Computed values

crystal, symmetry, theory, bulk modulus [GPa]
Cs7AgPb8, Pa-3, r²SCAN+rVV10, 13